Calculated properties

Formula; Case; Theory; Remark; Post-reaction slab LUMO (vs. vacuum, any volatile product removed) [eV]
α-cristobalite SiO2(101) surface with 4.9 NH2/nm²; reaction N-H* + GaMe3 → N-GaMe2* + CH4 (first ligand exchange), 1.63 nm² cell; HSE06-D3(BJ)//r2SCAN+rVV10; the surface is metastable, as it has a lower form; -0.79